When Mn substituting for Al at the (211) twin boundary in θ-CuAl2 (solute coverage of one atom per 0.74 nm²) is calculated with DFT-PBEsol (remark: not checked against measurements), the minimum segregation energy over all sites, relative to a substitutional site in bulk CuAl2 (negative if bound) is -0.47 eV.